Computed values

According to PET-OMAD-S (machine-learned potential), MgPtAgGa (space group F-43m) has a formation energy per atom of -0.4 eV/atom.

According to PBE, trigonal TaMoW2CN3 (space group P3m1) has a formation energy per atom of -0.4 eV/atom.

At the PBEsol level, rhombohedral ordered CuSn0.5Ge0.5O3 (space group R3) (remark: doubtful: it includes the strain energy of another functional's geometry) shows a formation energy per atom of -1.2 eV/atom.

At the PBEsol level, trigonal Ni4AlAs3 (space group P-3m1) (ordered P-3m1 structure with 12% unlike-atom pairs) shows a formation energy per atom of -0.4 eV/atom.

According to PBEsol, tetragonal Zr2HfCN2 (space group I4/mmm) (remark: doubtful: it includes the strain energy of another functional's geometry) has a formation energy per atom of -1.7 eV/atom.

At the revPBE level, trigonal GaAl2N2As (space group P3m1) (remark: doubtful: it includes the strain energy of another functional's geometry) shows a formation energy per atom of -0.3 eV/atom.

At the PET-OMat-S (machine-learned potential) level, Ni3Ag3Sn2 (space group Pm) shows a formation energy per atom of 0.0 eV/atom.

According to LDA, Ru3RhN (space group Pm-3m) has a formation energy per atom of 0.2 eV/atom.

According to PBE, monoclinic TaWMo2Se8 (space group Cm) (remark: doubtful: it includes the strain energy of another functional's geometry) has a formation energy per atom of -0.6 eV/atom.

According to r2SCAN, MgCu2-type erbium dialuminide has a formation energy per atom of -0.6 eV/atom.

According to SevenNet-0 (machine-learned potential), SnWS3Se (space group P3m1) (remark: doubtful: it includes the strain energy of another functional's geometry) has a formation energy per atom of -0.4 eV/atom.

According to PBE, orthorhombic VCoSi (space group Pnma) has a formation energy per atom of -0.6 eV/atom.